Simulation summary

compound; space group; system; theory; remark; result
Mg2LaZn2Sn2; -; film with its surfaces parallel to the (11-20) planes, about 9 Å thick (on the ordered crystal's own axes), with Cd for the outermost Mg; r2SCAN; doubtful: the cells may differ in a second way, such as a distortion that only some of them made, so their differences needn't come from the stated change; electronic density of states near the Fermi level (within about 0.2 eV) 0.303 states/eV per atom
monoclinic Ge4Se3Te; Pm; neutral Se_Te center, 32-atom cell, from the pure elements; rev-vdW-DF2; -; defect formation enthalpy ΔH_f -0.5 eV
rhombohedral Hf2TiVN4(11-20) slab; R-3m; 7.7 Å film; PBEsol; -; E_surf 2.9 J m-2
NiSi2; Fm-3m; Ta substituting for Ni, 1 in 8; optB88-vdW; -; electronic density of states near the Fermi level (within about 0.4 eV) 0.373 states/eV per atom
Zn3Ta2O8; C2/c; Ca substituting for Zn (site 2 of 2), 1 in 6; HSE06; -; substitution energy -3.2 eV
trigonal Mg2CdHgTe4(11-20) slab; P3m1; 6.9 Å film; r2SCAN+D3(BJ)+SOC; doubtful: it includes the strain energy of another functional's geometry; E_surf 0.4 J m-2
monoclinic Sr2Sn3O8; C2/m; -; r2SCAN; -; ΔE_f -2.3 eV/atom
hexagonal HfMoAs(10-10) slab; P-62m; 6.1 Å film; r2SCAN; -; work function Φ 4.1 eV
hexagonal HfZr2N3; P-6m2; neutral N_i center, 48-atom cell, from the pure elements; PET-OMAD-S (machine-learned potential); -; defect formation enthalpy ΔH_f 2.9 eV
tetragonal CsKPdH2(110) slab; I4mm; 9.0 Å film; LDA; -; ionisation energy 3.2 eV
tetragonal Co2AgCu(100) slab; I4/mmm; 3.6 Å film; PBEsol; -; "electronic density of states near the Fermi level (within about 0.2 eV) 0.999 states/eV per atom; maximum site-projected spin moment 1.852 μB"
MgY2Ag; P4/mmm; (110) surface, 13.0 Å film; LDA; -; work function Φ 3.6 eV